Simulation summary

## Ti₄SiBi₂, (101) surface slab, ca. 9 Å thick, in the ordered crystal's own setting
GGA-PBEsol results
lattice constant a: 7.737 Å
lattice constant b: 7.737 Å
mean distance to the nearest neighbour: 2.593 Å
height between the outermost atoms: 7.741 Å

## rhombohedral Co₂Pd₃ (No. 166), (101̄1) face, 9.2 Å slab
r²SCAN results
mean distance to the nearest neighbour: 2.489 Å
distance between the film's outermost nuclei: 8.728 Å
shortest distance between two atoms: 2.324 Å

## tetragonal MoRuAl (No. 107)
GGA-PBEsol results
formation energy: -0.37 eV per atom

## monoclinic HfNb₂TiO₈ (No. 6), Se(O) (site 4 of 8), substituted fraction x = 1/16
HSE06 results
density of states within about 0.4 eV of the Fermi level: 0.131 states/eV per atom

## monoclinic TaPt₂S₃Se₃ (No. 8), ultrathin sheet, 1L
SCAN+rVV10 results
remark: doubtful
work function: 4.68 eV

## tetragonal CaRh₄As₃ (No. 123), Ge(As) (8-fold site), substituted fraction x = 1/12
r²SCAN results
substitution energy: -0.28 eV

## orthorhombic Mo₂CrIr₅ (No. 38), neutral V(Ir) (site 3 of 3), 32-atom supercell, elemental reference states
HSE06 results
remark: doubtful: it includes the strain energy of another functional's geometry
formation energy: 3.89 eV

## tetragonal hafnium germanate (HfGeO₄) (No. 88), Cu(Ge), substituted fraction x = 1/4
GGA-PBEsol results
substitution energy: 6.20 eV

## monoclinic PtPdTe₂Se₂ (No. 14), P(Se), substituted fraction x = 1/8
rVV10 results
remark: doubtful
substitution energy: 0.20 eV

## monoclinic GaAl₅N₅P (No. 8), neutral V(Al) (site 2 of 5), 36-atom supercell, elemental reference states
MACE-MPA-0 (machine-learned potential) results
formation energy: 2.35 eV

## rhombohedral ordered K₂.₅Li₀.₅As (No. 166)
GGA-PBEsol results
remark: doubtful
hole mass (harmonic mean over directions): 1.938 m_e

## monoclinic In₂GaP₂Sb (No. 8), (010) face, 8.4 Å slab
HSE06 results
calculated band gap: 1.69 eV

## B2 NiAl (Pm-3m), Ir substituting for Al, 1 in 16
PBEsol+SOC results
density of states within about 0.4 eV of the Fermi level: 0.454 states/eV per atom

## tetragonal NiFe (No. 129), (100) face, 6.1 Å slab
vdW-DF-cx results
remark: doubtful: it includes the strain energy of another functional's geometry
surface energy: 3.20 J/m²

## rhombohedral Ca₂Pd₃Au (No. 166), neutral Au(Pd), 24-atom simulation cell
HSEsol results
density of states within about 0.4 eV of the Fermi level: 0.302 states/eV per atom

## tetragonal MoCo₈ (No. 139), (001) face, 5.2 Å slab
EAM (force field) results
surface energy: 2.04 J/m²